Calculated properties

Pr3Si2S8Br in C2/c, monoclinic was studied in HSE (remark: 4f levels left out), where its theoretical lowest direct bandgap equals 3.67 eV and its theoretical energy gap including spin-orbit interaction equals 3.62 eV.